Calculated properties

DFT (r2SCAN) gives a sheet of GeSb2Te4 (remark: doubtful) an electron affinity χ of 4.80 eV. DFT-PBEsol predicts that Hf substituting for Sc in rock-salt ScN [Fm-3m] (1 in 16) has a mean density of states in a window of roughly ±0.4 eV centred on E_F of 0.069 states/eV per atom. PBE+D3 predicts that a Hg substitutional on In in delafossite CuInO2 (site fraction 1/7) (remark: doubtful: it includes the strain energy of another functional's geometry) has a substitution energy of 3.14 eV. DFT-PBE gives CaV2As2(11-20) surface [No. 164] (thickness t = 7.9 Å) a mean density of states in a window of roughly ±0.2 eV centred on E_F of 0.749 states/eV per atom. DFT-PBE predicts that YAgF4(11-20) surface [No. 166] (thickness t = 4.0 Å) has a mean nearest-neighbour distance of 2.203 Å, a film thickness t from the outermost nuclear positions of 2.517 Å and a smallest interatomic separation of 2.170 Å. MACE-MPA-0 (machine-learned potential) predicts that Hf2ZrTi3N6 [No. 10] has a ΔH_f of -1.75 eV/atom. DFT-PBE gives a neutral La vacancy in A-La2O3 (30-atom supercell) a total magnetic moment per cell of 3 Bohr magnetons and a largest on-site spin moment of 0.291 Bohr magnetons. DFT-PBE predicts that diamond cubic Si(001) surface [No. 227] (H-passivated thin film, t = 16.3 Å) has an electron affinity χ of 3.91 eV. DFT-PBEsol gives LaSb2(110) surface [No. 64] (thickness t = 4.4 Å) a mean nearest-neighbour distance of 2.982 Å, a film thickness t from the outermost nuclear positions of 5.105 Å and a smallest interatomic separation of 2.837 Å. DFT (r2SCAN) predicts that a N substitutional on O in α-Al2O3 (site fraction 1/24) (remark: doubtful: it includes the strain energy of another functional's geometry) has a substitution energy of 5.62 eV. PET-OMAD-S (machine-learned potential) gives TiMoC [No. 156] an elastic constant C44 of 43.79 GPa. DFT-PBE gives CrB-type NiB(001) surface (thickness t = 8.9 Å) a WF of 5.17 eV. DFT-PBE predicts that In2Al5PAs6 [No. 8] has a unit cell dimension a of 13.63 Å, a unit-cell edge length b of 4.115 Å, a c-axis lattice parameter of 12.38 Å, a density of 4.063 g/cc, a mean nearest-neighbour distance of 2.483 Å and a conventional-cell β of 95.76 degrees. DFT-PBEsol gives NiAl2 [P-3m1] a unit cell dimension a of 2.781 Å, a c-axis lattice parameter of 6.053 Å, a density of 4.614 g/cc, a mean nearest-neighbour distance of 2.453 Å and a smallest interatomic separation of 2.453 Å. DFT (LDA) gives a two-dimensional crystal of InS [No. 194] (2-layer stack) an electron affinity χ of 5.05 eV. PBE0@PBE predicts that ordered AlP0.5Sb0.5(11-20) surface [No. 160] (thickness t = 8.3 Å) has an E_vac − E_VBM of 5.80 eV. DFT-PBEsol predicts that Sr2HfRuO6 [No. 87] has a unit cell dimension a of 5.613 Å, a c-axis lattice parameter of 8.044 Å, a density of 7.218 g/cc, a mean nearest-neighbour distance of 2.108 Å and a mean nearest-neighbour (NN) distance of strontium for a coordination number of 12 of 2.825 Å. DFT-PBEsol gives a neutral N interstitial defect in Pt3PdSi4 [No. 6] (supercell size: 32 atoms, reference: pure elements) an E_f of 1.21 eV. vdW-DF predicts that a neutral C-on-Si antisite (next to 4 Si) in CSi3 [P-4m2] (32-atom cell) has a mean density of states in a window of roughly ±0.4 eV centred on E_F of 0.091 states/eV per atom. DFT-PBEsol predicts that ordered Mg0.5Cd0.5S0.25Se0.25Te0.5 [No. 25] has a VRH shear modulus G of 13.98 GPa, an E_Hill of 38.02 GPa, a maximum zone-centre phonon frequency ω_max of the modelled cell of 314.0 1/cm and a ΔH_mix relative to Cd4SSeTe2 (Pmm2) and Mg4SSeTe2 (Pmm2) of 0.452 meV atom⁻¹. DFT (r2SCAN) gives Cu substituting for Zn in Mg2ZnO3 [P-3m1] (1 in 6) a unit cell dimension a of 3.482 Å, a c-axis lattice parameter of 12.65 Å, an average bond length at the dopant site (5 nearest neighbors) of 2.051 Å and a change in cell volume per atom of -0.134 %. PBE0@PBE gives a sheet of InGaSSe [R3m] (1 layer) a calculated bandgap of 3.42 eV. PET-OMat-S (machine-learned potential) predicts that MnTe2(001) surface [No. 205] (thickness t = 12.8 Å) has a surface energy σ of 0.52 J/m². DFT-PBEsol gives WFeCo2P2(100) surface [No. 31] (thickness t = 7.2 Å) a surface energy σ of 2.64 J/m².